Computed values

W<sub>2</sub>Co<sub>3</sub>Si in Cmcm; r2SCAN; formation energy from the elements: -0.18 eV per atom
K<sub>2</sub>PtAs<sub>2</sub> in Cmcm; r2SCAN; formation energy from the elements: -0.62 eV per atom
Co<sub>5</sub>Pd in P-3m1; r2SCAN; formation energy from the elements: 0.07 eV per atom
BaV(BO3)2 in R-3; r2SCAN; formation energy from the elements: -2.81 eV per atom
TlSn<sub>2</sub>I<sub>5</sub> in I4/mcm; HSE06+D3; formation energy from the elements: -0.58 eV per atom
Tl<sub>2</sub>ZrO<sub>3</sub> in Cmcm; HSEsol; formation energy from the elements: -1.93 eV per atom
BaFeO<sub>2</sub>F in C222<sub>1</sub>; PBE; formation energy from the elements: -2.41 eV per atom
Sr3Ti4F18 in P-1; r2SCAN; formation energy from the elements: -3.80 eV per atom
Ba<sub>2</sub>TlO in Cmme; PBE; formation energy from the elements: -1.41 eV per atom
CaUH<sub>5</sub> in P4/mmm; r2SCAN; formation energy from the elements: -0.53 eV per atom
LaAuGe in I4<sub>1</sub>md; r2SCAN; formation energy from the elements: -0.94 eV per atom
Ti<sub>2</sub>CrH<sub>6</sub> in Fm-3m; r2SCAN; formation energy from the elements: -0.27 eV per atom
V11FeB8 in P2/m; r2SCAN; formation energy from the elements: -0.77 eV per atom
FeSbO<sub>4</sub> in I4<sub>1</sub>/a; r2SCAN+U; formation energy from the elements: -1.69 eV per atom
BeH(BH<sub>4</sub>) in C2; r2SCAN; formation energy from the elements: -0.10 eV per atom
Zr<sub>2</sub>TiW<sub>3</sub> in Cmcm; PBE; formation energy from the elements: -0.09 eV per atom